First-principles data

Crystal	Symmetry	Case	experiment	Functional	Remark	Surface formation energy [J m⁻²]
Mg3Au	P-3c1	(0001) surface, 4.3 Å film	-	PET-OMat-S (machine-learned potential)	-	0.74
NbTa2Si6	No. 21	(001)-oriented surface, 6.6-Å-thick slab	-	DFT-r2SCAN	doubtful: it includes the strain energy of another functional's geometry	2.53
In	No. 229	(110)-oriented surface, 13.2-Å-thick slab	In (I4/mmm): mean surface energy = 0.63 J/m² (generally measured just below the melting point)	DFT-r2SCAN	-	0.37
zinc blende BeS	-	(110)-oriented surface, 10.3-Å-thick slab	-	DFT-PBEsol	doubtful: it includes the strain energy of another functional's geometry	0.76